First-principles data

a-InGaZnO (In:Ga:Zn = 4:1:1), In atom (bonded to 6 O; 2.74 Å from the defect) at interstitial H (charge +1; as a hydroxyl; nearest metals Zn at 2.2 Å, Zn at 2.3 Å, In at 2.7 Å, In at 2.7 Å and In at 2.8 Å)
functional: r2SCAN
remark: not checked against measurements; a learned potential made the glass; includes a lasting rearrangement of the glass; without the cell's charged background, about 0.2 eV higher per unit of positive charge; with the core hole its sign may differ
In 1s XPS binding energy shift (initial-state approximation) referenced to the mean of all In sites in the defect-free film: 0.55 eV
initial-state In 1s core-level shift (CLS) from the same atom's binding energy in the pristine structure: 0.12 eV

a-Al2O3 (7.2 F/nm²), Al atom (in C2H6Al; bonded to 2 C, and to 2 F of the surface) of reacted AlMe3 (split into C2H6Al (on F) and CH3 (on Al)), coverage 0.90 per nm²
functional: PBEsol ΔSCF on r2SCAN+rVV10 geometries
remark: not checked against measurements; one small patch, and a learned potential made the glass; the surface is metastable, as it has a lower form; other products may be lower
aluminum 2p3/2 core-electron binding energy shift (ΔCEBE) from Al bonded to 3 C in an isolated Al(CH₃)₃ molecule: 1.35 eV

O vacancy in the vicinity of the a-SiO2/a-HfO2 interface, 0.3 Å into the amorphous HfO2 from interface 1, at a site bonded to 1 Hf + 1 Si
functional: TASK
remark: one site in one model; a lower structure may be missing; the same calculation in HSE06 missed its lab check
+2/0 trap level above the valence band edge of amorphous HfO2: 2.87 eV

solid C8H5F15Si (SMILES CC[Si](C(F)(F)C(F)(F)F)(C(F)(F)C(F)(F)F)C(F)(F)C(F)(F)F), molecular crystal, space group P212121, 4 formula units per primitive cell
functional: rev-vdW-DF2
density ρ: 2.031 g/cc
smallest unit cell dimension: 8.502 Å
median(a, b, c): 8.710 Å
longest lattice parameter: 18.290 Å

reaction in which OH⁻, accompanied by N(CH3)4⁺, splits the Si–N bond of the silicon nitride model fragment Si(OH)3-NH2 in an aqueous medium, 3 further explicit waters, etchant at 1 mol/L, its parts already together, associative path
functional: r2SCAN-D4/SMD//B3LYP-D4
remark: this method missed its lab check; the change with temperature is unreliable; ωB97M-V's Si-N barriers are far below those from measured etch rates
common logarithm of the transition-state theory (TST) rate per bond per second with 1 molar pre-associated etchant at 80 °C: 5.0

amorphous InGaZnO4 (a-InGaZnO4), O atom (bonded to 2 In, 1 Ga and 1 Zn; 2.68 Å from the defect) at interstitial H (charge -1; as H on metal; nearest metals Zn at 1.6 Å, Ga at 1.8 Å, Ga at 2.7 Å, In at 3.1 Å and Ga at 3.3 Å)
functional: r2SCAN
remark: such values missed their lab check; a learned potential made the glass; usually not the lowest form at this charge
¹⁷O quadrupolar coupling constant C_Q: -3.07 MHz
EFG asymmetry parameter η: 0.28

Y-substituted AlN in the layered hexagonal phase, kept flat, with Y at 8.33% cation-site occupancy, stress-free, one quasi-random Al44Y4N48 cell
functional: r2SCAN
remark: not checked against measurements
unit-cell edge length a: 3.353 Å
unit-cell dimension along the c axis: 4.247 Å

TiN(111) with NH adsorbed at 100% of the lattice positions that the next N atoms would occupy, Si atom (in C3H9Si; bonded to 3 C, and to N of the surface) of the adsorbed product of the step N-H* + SiMe3(NMe2) → N-SiMe3* + HNMe2, coverage 1.08 per nm²
functional: r2SCAN ΔSCF on r2SCAN+rVV10 geometries
remark: not checked against measurements; an idealized termination; the product may have lower forms; the hole is probably overscreened in this small cell
core-level Si 2p3/2 binding-energy shift (relative to Si bonded to N and 3 C in gaseous SiMe3(NMe2), after adding the adsorbate-free surface's work function): -2.43 eV
final-state (screening) part of the Si 2p3/2 shift (relative to Si bonded to N and 3 C in gaseous SiMe3(NMe2), after adding the adsorbate-free surface's work function): -1.91 eV